Calculated properties

Compound	Space group	Functional	Result
LaMg5Zn2	Immm	r2SCAN	mean atoms-in-molecules (AIM) charge on La 1.32 e; mean atoms-in-molecules (AIM) charge on Mg 1.01 e; mean atoms-in-molecules (AIM) charge on Zn -3.18 e
Cu2Se4Tl2U	C2/m, no. 12	r2SCAN+rVV10	mean atoms-in-molecules (AIM) charge on Tl 0.57 e; mean atoms-in-molecules (AIM) charge on Cu 0.36 e; mean atoms-in-molecules (AIM) charge on U 1.90 e; mean atoms-in-molecules (AIM) charge on Se -0.94 e
Cs2LiNaSe2	Ibam, no. 72	r2SCAN+rVV10	mean atoms-in-molecules (AIM) charge on Cs 0.73 e; mean atoms-in-molecules (AIM) charge on Na 0.82 e; mean atoms-in-molecules (AIM) charge on Li 0.88 e; mean atoms-in-molecules (AIM) charge on Se -1.58 e
Al12V	Im-3, no. 204	r2SCAN	mean atoms-in-molecules (AIM) charge on V -0.16 e; mean atoms-in-molecules (AIM) charge on Al 0.01 e
C12H12BrPS	P-1, no. 2	r2SCAN+rVV10	mean atoms-in-molecules (AIM) charge on C -0.20 e; mean atoms-in-molecules (AIM) charge on H 0.06 e; mean atoms-in-molecules (AIM) charge on P 2.68 e; mean atoms-in-molecules (AIM) charge on S -1.03 e; mean atoms-in-molecules (AIM) charge on Br -0.04 e
La5SbSe4	I4/mmm	r2SCAN+rVV10	mean atoms-in-molecules (AIM) charge on La 1.55 e; mean atoms-in-molecules (AIM) charge on Sb -1.65 e; mean atoms-in-molecules (AIM) charge on Se -1.52 e
Ba2O5TlY	Cmc21, no. 36	r2SCAN	mean atoms-in-molecules (AIM) charge on Tl 1.40 e; mean atoms-in-molecules (AIM) charge on Ba 1.53 e; mean atoms-in-molecules (AIM) charge on Y 2.18 e; mean atoms-in-molecules (AIM) charge on O -1.33 e
HfZn16	Cmcm	r2SCAN	mean atoms-in-molecules (AIM) charge on Hf 1.37 e; mean atoms-in-molecules (AIM) charge on Zn -0.09 e
BaFe4O7	P63/m, no. 176	r2SCAN+U	mean atoms-in-molecules (AIM) charge on Ba 1.64 e; mean atoms-in-molecules (AIM) charge on Fe 1.85 e; mean atoms-in-molecules (AIM) charge on O -1.29 e
Al3Gd3Ge2Rh	P-62m, no. 189	r2SCAN	mean atoms-in-molecules (AIM) charge on Gd 1.44 e; mean atoms-in-molecules (AIM) charge on Rh -3.22 e; mean atoms-in-molecules (AIM) charge on Al 1.01 e; mean atoms-in-molecules (AIM) charge on Ge -2.06 e
La4Si2Sn5	P2/m, no. 10	r2SCAN	mean atoms-in-molecules (AIM) charge on La 1.40 e; mean atoms-in-molecules (AIM) charge on Sn -0.72 e; mean atoms-in-molecules (AIM) charge on Si -0.98 e
BaZn2V2O8	P-3	r2SCAN	mean atoms-in-molecules (AIM) charge on Ba 1.71 e; mean atoms-in-molecules (AIM) charge on Zn 1.39 e; mean atoms-in-molecules (AIM) charge on V 2.27 e; mean atoms-in-molecules (AIM) charge on O -1.13 e
K4CrO4	P-1	r2SCAN+U	mean atoms-in-molecules (AIM) charge on K 0.82 e; mean atoms-in-molecules (AIM) charge on Cr 1.91 e; mean atoms-in-molecules (AIM) charge on O -1.30 e
AuClO3Se	P-1, no. 2	r2SCAN+rVV10	mean atoms-in-molecules (AIM) charge on Au 1.18 e; mean atoms-in-molecules (AIM) charge on Se 2.09 e; mean atoms-in-molecules (AIM) charge on Cl -0.38 e; mean atoms-in-molecules (AIM) charge on O -0.96 e
Hg2InZr	P4/mmm, no. 123	r2SCAN	mean atoms-in-molecules (AIM) charge on Zr 1.41 e; mean atoms-in-molecules (AIM) charge on Hg -0.67 e; mean atoms-in-molecules (AIM) charge on In -0.06 e
BaCoRuO5	P-1	r2SCAN+U	mean atoms-in-molecules (AIM) charge on Ba 1.62 e; mean atoms-in-molecules (AIM) charge on Co 1.61 e; mean atoms-in-molecules (AIM) charge on Ru 2.16 e; mean atoms-in-molecules (AIM) charge on O -1.08 e